gas-phase dissociative ionization e⁻ + SiMe(OEt)2 → Si(OEt)2 + CH3⁺ + 2 e⁻ by B2GP-PLYP-D3(BJ)//ωB97X-D3(BJ) (remark: not checked against measurements) → minimum energy thermochemically required for the reaction at 0 K 11.46 eV
V_O defect in the vicinity of the interface between HfO2/SiO2 and Si0.75Ge0.25(001) coherently strained to Si, 0.3 Å into the Si0.75Ge0.25 from interface 1, the upper (001) face of Si0.75Ge0.25 against SiO2, total charge 0, reaction: Si-Si + HF → Si-F + H-Si by HSE (remark: one path at one site in one model; not checked against measurements) → EIS relative to neutral site + HF(g) 0.36 eV, ETS − E(site⁰) − E(HF, gas) 1.68 eV, final-state energy on the reaction path, measured from the unreacted neutral site and isolated HF -0.08 eV
copper–strontium neutral-atom pair in isolation, lowest-lying electronic state obtained by scalar-relativistic r2SCAN → splitting between the two lowest-energy electron configurations found (R = 0.4 Å) 0.15 eV, splitting between the two lowest-energy electron configurations found (R = 0.45 Å) 0.80 eV, splitting between the two lowest-energy electron configurations found (R = 0.5 Å) 0.96 eV, splitting between the two lowest-energy electron configurations found (R = 0.6 Å) 0.10 eV, splitting between the two lowest-energy electron configurations found (R = 0.7 Å) 0.44 eV, splitting between the two lowest-energy electron configurations found (R = 0.8 Å) 0.51 eV
an O vacancy with added NH near the interface of amorphous HfO2 on amorphous In2O3, 0.6 Å into the amorphous In2O3 from interface 1 by HSE (remark: one site in one model; one charge is only metastable; the glass itself may hold the carrier; includes a wider rearrangement of the stack; this method missed its lab check) → ε(+2/+1) − E_VBM, a-In2O3 2.58 eV
clean (10-10) surface of AlN, Cl atom (bonded to Al, and to Al of the surface; one of 2 alike) of intact adsorbed AlCl3, adsorbed at a surface density of 1.08 × 10¹⁴ per cm² by PBEsol ΔSCF on r2SCAN+rVV10 geometries (remark: its lab check passed, but had no case like this; at best metastable, as a reacted form is lower) → Cl 2p3/2 BE (vs. E_vac of the adsorbate-free surface, one-point calibration to experiment) 204.31 eV
carbon-doped GaAs (F-43m) with a dopant concentration of 6.9×10²⁰ atoms/cm³ (3.12% of the arsenic replaced), neutral dopants on a regular lattice, r2SCAN cell of the dopant-free crystal, SOC off by HSE06 on r2SCAN geometries (remark: not checked against measurements) → number of mobile holes per impurity atom 1, calculated undoped host band gap 1.304 eV
T-phase (P42/nmc) ZrO2 (112) film with 16 layers of metal ions and vacuum on both sides, indexed with a = 3.6 Å, b = 3.6 Å, c = 5.2 Å, no adsorbates by one-shot HSE06 on r2SCAN+rVV10 orbitals and geometries (remark: not checked against measurements; the k-mesh can miss a band edge) → depth of the bulk conduction band minimum below the mean vacuum level of the two faces 1.98 eV
MoF3 on Si-terminated Mo3Si(110) by rev-vdW-DF2 (remark: this method missed its lab check on binding energies) → ΔG_ads (harmonic approximation, 200 °C, 10 Pa) -2.38 eV, ΔG_ads (harmonic approximation, 300 °C, 10 Pa) -2.10 eV, ΔG_ads (harmonic approximation, 400 °C, 10 Pa) -1.82 eV
Y_Hf + V_O complex at the (010)-plane 180° domain wall in Pca2₁ orthorhombic HfO2, tetragonal order retained and polar layers in registry across the DW, defect charge +1, sites (0, 0, 0) and (-0.25, -0.25, -0.25) of the nonpolar reference cell, O site coordination 3, 1 pair/53 Å² of DW, DW propagation by intra-tetrahedral O displacement by r2SCAN+rVV10 (remark: not checked against measurements) → domain-wall propagation barrier in the absence of the defect, at equal wall area 0.264 eV
lone bismuth atom on a free-standing one-layer h-BN membrane with a 21.8° pentagon/heptagon tilt grain boundary of the N-N bonded type by HSE06+rVV10 on r2SCAN+rVV10 geometries (remark: the same calculation in r2SCAN+rVV10 missed its lab check) → E_sheet + E_free atom − E_sheet+atom at the most stable site 0.23 eV, transition-state energy relative to the isolated atom, for passage through the sheet 5.36 eV, ΔE at the most stable site, relative to an adatom on the defect-free sheet -0.05 eV, ETS for penetration vs. adatom on the pristine sheet 5.54 eV
gaseous Ni(OMe), name: methoxonickel by ωB97M-V//ωB97X-D3(BJ) (remark: not checked against measurements) → vertical ionization potential 7.99 eV, adiabatic ionization energy 7.86 eV, electron affinity (vertical) 0.96 eV
initially clean RuAl(110) after adsorption of 4.0 H atoms per nm², removal of one surface atom as Ru(g), 1.00 nm² supercell by RPBE//r2SCAN+rVV10 (remark: not checked against measurements; an upper bound; r2SCAN+rVV10's magnetism here may be an artefact) → E_removal (easiest site found, any ligands from the surface) 6.72 eV
interstitial H2 in a-InGaZnO with In:Ga:Zn = 4:2:3, εF at the CBM, chemical potential taken from H2 gas by HISS (remark: a learned potential made the glass; not checked against measurements) → spread (1σ) in formation energy over sites adjacent to voids for H2 that stays intact at charge 0 0.08 eV
CH3CN(ads) on CoSi(100) with Co/Si termination by detailed balance with unit sticking on optB88-vdW//rev-vdW-DF2 (remark: the same calculation in rev-vdW-DF2 missed its lab check on binding energies) → log10(kd/s⁻¹) for desorption at 200 °C 3.7, log10(kd/s⁻¹) for desorption at 300 °C 5.9, log10(kd/s⁻¹) for desorption at 400 °C 7.4
model native oxide of Mo: a-MoO3, 4.1 OH nm⁻², reaction O-H* + MoO2Cl2 → O-MoO2Cl* + HCl, cell footprint 1.46 nm², gas pressure set to 10 Pa by transition-state theory on optB88-vdW//r2SCAN+rVV10 (remark: r2SCAN+rVV10 missed its lab check on sticking probabilities; an upper limit; from a constrained structure, not a true saddle; one patch of a glass that a learned potential made; with estimated vibrations) → lg(r_net / s⁻¹) per site, competing pathways excluded, T = 150 °C -1.4, lg(r_net / s⁻¹) per site, competing pathways excluded, T = 250 °C -1.2, lg(r_net / s⁻¹) per site, competing pathways excluded, T = 350 °C -1.1, lg(r_net / s⁻¹) per site, competing pathways excluded, T = 450 °C -1.0
hydroxylated anatase TiO2(001), with 4.7 terminal OH per nm², reaction OH* + EtSH → SEt* + H2O (surface group's replacement), 1.28 nm² cell by ωB97M-V//r2SCAN+rVV10 (remark: not checked against measurements) → adsorption energy of the reactant before it reacts (negative values mean binding) -0.65 eV, overall reaction energy, from separated reactants to separated products 0.41 eV, reaction energy excluding product desorption (separated reactants to adsorbed products) -0.02 eV, E_des of the gaseous product 0.43 eV
Cu in #225, diffusion of interstitial C by PBEsol on rescaled r2SCAN geometries (remark: the same calculation in r2SCAN missed its lab check on diffusivities) → migration energy for three-dimensional diffusion excluding zero-point energy 1.21 eV, ZPE-corrected 3D migration barrier (ZPE from r2SCAN) 1.17 eV
hydrogenated amorphous silicon carbide (SiC:H) with 42% H (modelled as Si40C44H60), one Ne atom, at one cell's bottleneck, in a ring of 11 Si and 11 C atoms, centred 1.62 Å from the nearest atom of the undisturbed glass, closest contact Ne to H 2.01 Å by rev-vdW-DF2 on r2SCAN+rVV10 geometries (remark: not checked against measurements; the glass is a bond-switching model) → bottleneck energy of the easiest permeation path through the glass, relative to the permeant in vacuum 1.02 eV, activation energy for diffusion, from the most stable site to the top of the easiest path through the glass 1.06 eV
TaSi2 in #180, randomly placed Si atoms on Ta sites, c = 3.2/100 per lattice site, or 10% relative to Ta sites only, static ions, directional average by LDA + Kubo-Greenwood on PBEsol geometries (remark: not checked against measurements; many defects may have changed form on relaxing) → ρ_res 146 uOhm cm, residual resistivity per unit defect concentration 46 μΩ cm per % of sites
amorphous Al2O3 with 7.2 OH/nm², reaction O-H* + SiMe2Cl2 → O-SiMe2Cl* + HCl (SiMe2Cl2 = dichlorodimethylsilane), surface cell area 1.11 nm² by rev-vdW-DF2//r2SCAN+rVV10 (remark: not checked against measurements; one patch of a glass that a learned potential made; the slab has a lower form) → energy of the separated products relative to the separated reactants -0.54 eV
amorphous InGaZnO4, O atom (of a hydroxyl; neighbours Zn at 1.96 Å (which has 4 O), Zn at 2.14 Å (5 O), Ga at 2.30 Å (6 O); H at 0.983 Å; 0.98 Å from the defect) at interstitial H (charge +1; as a hydroxyl; nearest metals Ga at 2.5 Å, Zn at 2.5 Å, Zn at 2.7 Å, Ga at 2.8 Å and Ga at 3.0 Å) by LAK ΔSCF on r2SCAN geometries (remark: a learned potential made the glass; includes a lasting rearrangement of the glass; without the cell's charged background, about 0.2 eV higher per unit of positive charge) → O 1s XPS binding energy shift vs. the mean over O atoms in the defect-free film 0.89 eV
gaseous Ga(OAc), name: (acetato)gallium by CCSD(T)//ωB97X-D3(BJ) (remark: not checked against measurements) → vertical ionization potential 9.31 eV, adiabatic ionization energy 8.99 eV
amorphous In-Ga-Zn oxide (In:Ga:Zn = 2:1:2), O atom (bonded to 2 In and 1 Ga; 2.79 Å from the defect) at an O vacancy (charge 0; the missing O was bonded to 1 In and 3 Zn; nearest metals Zn at 1.5 Å, Zn at 1.6 Å, In at 2.0 Å, Zn at 3.1 Å and Ga at 3.6 Å) by r²SCAN (remark: such values missed their lab check; a learned potential made the glass) → ¹⁷O quadrupole coupling C_Q (eQV_zz/h) 5.56 MHz, quadrupolar asymmetry parameter ηQ 0.55
4H-SiC in #186, O–H complex (O_C–H_i), ground-state configuration in each charge state by r²SCAN (remark: the pair may not be bound; one charge would lose its carrier to a band; not checked against measurements) → (1+/3+) CTL above the VBM -0.04 eV, shift per unit pressure of the (+3/+1) defect level measured from the valence band edge, ET − EV 6 meV/GPa, pressure coefficient of the depth of the (+3/+1) charge transition level below the conduction band edge -4 meV/GPa
homonuclear pair of neutral antimony atoms in isolation, lowest state found, E(AB) − E(A) − E(B) by scalar-relativistic MP2 (remark: not checked against measurements) → E_int at R = 0.9 Å 479.3 eV, E_int at R = 1 Å 303.3 eV, E_int at R = 1.1 Å 193.1 eV, E_int at R = 1.2 Å 124.5 eV, E_int at R = 1.3 Å 81.36 eV, E_int at R = 1.4 Å 53.58 eV
gas-phase dissociative ionization e⁻ + CrO2Me2 → CrO2Me + CH3⁺ + 2 e⁻ by CCSD(T)//ωB97X-D3(BJ) (remark: not checked against measurements; some of this molecule's thresholds have a large triples correction) → minimum energy thermochemically required for the reaction at 0 K 12.39 eV
amorphous SiO2 with 4.1 OH/nm², full inhibitor layer of trimethoxy(phenyl)silane (bound by SiPh(OMe)3 + H* → SiC8H11O2* + CH4O), 1.45 nm² supercell, coverage of 2.1 molecules/nm² by rev-vdW-DF2//r2SCAN+rVV10 (remark: r2SCAN+rVV10 missed its lab check on layers' densities and losses; one patch of a glass that a learned potential made; the slab has a lower form; this layer may not form) → average ΔE of reaction per molecule -0.69 eV, ΔE for re-adding the most weakly bound molecule to the layer -0.89 eV
uncovered (111) face of rhodium, O atom (in CHO2; bonded to C, and to Rh of the surface) of reacted HCOOH (split into CHO2 (on Rh) and H (on Rh)), adsorbed at a surface density of 1.01 × 10¹⁴ per cm² by PBEsol ΔSCF on r2SCAN+rVV10 geometries (remark: other products may be lower) → O 1s binding energy (referenced to the Fermi level, calibrated to one measured line) 531.05 eV
NiSi2, (223) facet, fluorite structure, unreconstructed, vicinal to (111), terraces terminated by a complete Si-Ni-Si trilayer, third most stable edge termination in PBEsol at mid-range chemical potentials, lowest-coordinated atom 4-fold Ni, Si deficit of 1 per period relative to bulk plus terraces by GGA-PBEsol (remark: not checked against measurements) → specific surface energy (chemical potentials midway between the pure elements' limits) 1.49 J/m^2
diamond cubic Si in Fd-3m, S on Si's site next to interstitial Ni, net spin 0 μB at charge 0 and 1 μB at charge -1, in a metastable form at charge 0 by HISS (remark: it has rearranged away from the named sites; such values missed their lab check) → free-to-bound emission linewidth at 0 K (electron capture in charge state 0) 0.13 eV, PL band width W(0 K) for hole capture by the -1 state 0.13 eV
niobium–rhodium neutral-atom pair in isolation, spin-polarized (unrestricted), lowest state found by scalar-relativistic r2SCAN → ⟨S²⟩(R = 1.3 Å) 2.01, ⟨S²⟩(R = 1.4 Å) 2.01, ⟨S²⟩(R = 1.5 Å) 2.02, ⟨S²⟩(R = 1.6 Å) 2.28, ⟨S²⟩(R = 1.8 Å) 2.23, ⟨S²⟩(R = 2 Å) 2.29
Mo monomer on Pd(111) by RPBE (remark: the same calculation in r2SCAN+rVV10 missed its lab check on barriers; functionals disagree on its spin; the slab's magnetism may be an artefact) → adatom migration barrier for hopping in the most favourable direction 0.072 eV